a-InGaZnO4 (cooling rate 270 K/ps), In atom (bonded to 4 O; to 5 O without the defect; 3.07 Å from the defect) at an O vacancy (charge +2; the missing O was bonded to 1 In and 2 Zn; nearest metals Zn at 2.6 Å, Zn at 2.7 Å, In at 3.1 Å, Zn at 3.5 Å and Ga at 3.6 Å); HSE06 on r²SCAN geometries (remark: such values missed their lab check, which had only other elements; a learned potential made the glass; includes a lasting rearrangement of the glass); ¹¹⁵In nuclear quadrupole coupling constant (C_Q) -320 MHz
amorphous 2:1:2 indium-gallium-zinc oxide, In atom (neighbours O at 2.11, 2.19, 2.24, 2.26 and 2.27 Å; H at 1.86 Å; nearest metal In at 3.26 Å; 1.86 Å from the defect) at interstitial H (charge -1; as H on metal; nearest metals In at 1.9 Å, In at 2.0 Å, Zn at 3.1 Å, Zn at 3.3 Å and Zn at 3.5 Å); HSE06 on r²SCAN geometries (remark: such values missed their lab check, which had only other elements; a learned potential made the glass; usually not the lowest form at this charge; includes a lasting rearrangement of the glass; the sign means little, as η is near 1); ¹¹⁵In nuclear quadrupole coupling constant (C_Q) 124 MHz; quadrupole asymmetry parameter η 0.91
amorphous In2O3, In atom (bonded to 5 O; 3.90 Å from the defect) at an O vacancy (charge +2; the missing O was bonded to 3 In; nearest metals In at 2.5 Å, In at 2.9 Å, In at 3.2 Å, In at 3.6 Å and In at 3.8 Å); HSE06 on r²SCAN geometries (remark: such values missed their lab check, which had only other elements; a learned potential made the glass; includes a lasting rearrangement of the glass); ¹¹⁵In nuclear quadrupole coupling constant (C_Q) -227 MHz
amorphous 10:1:1 indium-gallium-zinc oxide, In atom (neighbours O at 2.05, 2.09 and 2.09 Å; H at 1.85 and 2.01 Å; nearest metal In at 3.36 Å; 1.66 Å from the defect) at an O vacancy holding two H (charge 0; as two H on metals; the missing O was bonded to 3 In; nearest metals In at 1.7 Å, In at 2.3 Å, In at 2.3 Å, In at 3.1 Å and In at 3.6 Å); HSE06 on r²SCAN geometries (remark: such values missed their lab check, which had only other elements; a learned potential made the glass; the sign means little, as η is near 1); ¹¹⁵In nuclear quadrupole coupling constant (C_Q) -131 MHz; quadrupole asymmetry parameter η 0.90
amorphous indium zinc oxide with an atomic In:Zn ratio of 5:1, In atom (bonded to 6 O; 3.23 Å from the defect) at interstitial H (charge -1; as H on metal; nearest metals In at 1.9 Å, In at 2.0 Å, In at 2.2 Å, In at 3.2 Å and Zn at 3.3 Å); r2SCAN (remark: such values missed their lab check, which had only other elements; a learned potential made the glass; usually not the lowest form at this charge); ¹¹⁵In nuclear quadrupole coupling constant (C_Q) -331 MHz; quadrupole asymmetry parameter η 0.39
amorphous In-Ga-Zn oxide (In:Ga:Zn = 2:1:3), In atom (bonded to 5 O; 3.68 Å from the defect) at an O vacancy (charge +2; the missing O was bonded to 2 In and 1 Zn; nearest metals Zn at 2.1 Å, In at 2.2 Å, In at 2.3 Å, In at 3.3 Å and Zn at 3.5 Å); r2SCAN (remark: such values missed their lab check, which had only other elements; a learned potential made the glass); ¹¹⁵In nuclear quadrupole coupling constant (C_Q) 99 MHz; quadrupole asymmetry parameter η 0.72
amorphous indium zinc oxide with an atomic In:Zn ratio of 2:1, In atom (bonded to 5 O; 3.44 Å from the defect) at interstitial H (charge -1; as H on metal; nearest metals In at 1.8 Å, In at 2.1 Å, In at 2.7 Å, Zn at 3.1 Å and Zn at 3.4 Å); r2SCAN (remark: such values missed their lab check, which had only other elements; a learned potential made the glass; usually not the lowest form at this charge); ¹¹⁵In nuclear quadrupole coupling constant (C_Q) 159 MHz; quadrupole asymmetry parameter η 0.78
amorphous In-Ga-Zn oxide (In:Ga:Zn = 2:2:1), In atom (bonded to 6 O at 2.11 to 2.35 Å), defect-free, quenched sample 3; r2SCAN (remark: such values missed their lab check, which had only other elements; a learned potential made the glass); ¹¹⁵In nuclear quadrupole coupling constant (C_Q) 178 MHz; quadrupole asymmetry parameter η 0.37
amorphous indium gallium oxide with an atomic In:Ga ratio of 1:1, In atom (neighbours O at 2.04, 2.06, 2.09 and 2.23 Å; H at 1.87 Å; nearest metal Ga at 3.00 Å; 1.87 Å from the defect) at an O vacancy holding one H (charge +1; as H on metal; the missing O was bonded to 3 In; nearest metals In at 2.0 Å, In at 2.1 Å, In at 2.5 Å, Ga at 3.2 Å and In at 3.5 Å); LAK on r²SCAN geometries (remark: such values missed their lab check, which had only other elements; a learned potential made the glass); ¹¹⁵In nuclear quadrupole coupling constant (C_Q) 248 MHz; quadrupole asymmetry parameter η 0.21
amorphous 2:3:1 indium-gallium-zinc oxide, In atom (bonded to 5 O; 3.52 Å from the defect) at an O vacancy holding one H (charge +1; as H on metal; the missing O was bonded to 2 In and 1 Ga; nearest metals Ga at 1.7 Å, In at 2.1 Å, In at 3.3 Å, In at 3.5 Å and Ga at 3.6 Å); HSE06 on r²SCAN geometries (remark: such values missed their lab check, which had only other elements; a learned potential made the glass); ¹¹⁵In nuclear quadrupole coupling constant (C_Q) -250 MHz
amorphous In-Ga-Zn oxide (In:Ga:Zn = 1:1:4), In atom (with a share of the trapped electrons; neighbours O at 2.10, 2.20, 2.30 and 2.40 Å; nearest metal Zn at 2.68 Å; 4.08 Å from the defect) at interstitial H (charge -1; as a hydroxyl; nearest metals Ga at 2.4 Å, Zn at 2.5 Å, Zn at 2.6 Å, Ga at 2.8 Å and Ga at 3.0 Å); LAK on r²SCAN geometries (remark: such values missed their lab check, which had only other elements; a learned potential made the glass; it may ionize in a larger cell; metals trap two of the electrons, and in HSE06 such forms are almost never as stable as charge +1); ¹¹⁵In nuclear quadrupole coupling constant (C_Q) -247 MHz; quadrupole asymmetry parameter η 0.33
amorphous 1:3:2 indium-gallium-zinc oxide, In atom (bonded to 5 O at 2.06 to 2.32 Å), defect-free, quenched sample 1; r²SCAN with semicore states (remark: such values missed their lab check, which had only other elements; a learned potential made the glass); ¹¹⁵In nuclear quadrupole coupling constant (C_Q) 453 MHz
amorphous 2:1:1 indium-gallium-zinc oxide, In atom (bonded to 5 O; to 6 O without the defect; 2.60 Å from the defect) at an O vacancy holding one H (charge -1; as H on metal; the missing O was bonded to 3 In and 1 Zn; nearest metals Ga at 1.6 Å, In at 1.7 Å, In at 2.4 Å, Zn at 3.0 Å and In at 3.6 Å); LAK on r²SCAN geometries (remark: such values missed their lab check, which had only other elements; a learned potential made the glass; metals trap two of the electrons, and in HSE06 such forms are almost never as stable as charge +1; the sign means little, as η is near 1); ¹¹⁵In nuclear quadrupole coupling constant (C_Q) -188 MHz
amorphous 1:1:2 indium-gallium-zinc oxide, In atom (bonded to 5 O at 2.05 to 2.28 Å), defect-free, quenched sample 5; r²SCAN with semicore states (remark: such values missed their lab check, which had only other elements; a learned potential made the glass); ¹¹⁵In nuclear quadrupole coupling constant (C_Q) 338 MHz
amorphous In-Ga-Zn oxide (In:Ga:Zn = 5:1:6), In atom (bonded to 5 O at 2.08 to 2.18 Å), defect-free, quenched sample 2; LAK on r²SCAN geometries (remark: such values missed their lab check, which had only other elements; a learned potential made the glass); ¹¹⁵In nuclear quadrupole coupling constant (C_Q) 171 MHz
amorphous indium gallium oxide with an atomic In:Ga ratio of 3:1, In atom (bonded to 6 O; to 5 O without the defect; 3.86 Å from the defect) at interstitial H (charge -1; as H on metal; nearest metals Ga at 1.5 Å, In at 2.3 Å, In at 2.5 Å, In at 3.3 Å and Ga at 3.4 Å); LAK on r²SCAN geometries (remark: such values missed their lab check, which had only other elements; a learned potential made the glass; usually not the lowest form at this charge; includes a lasting rearrangement of the glass); ¹¹⁵In nuclear quadrupole coupling constant (C_Q) 245 MHz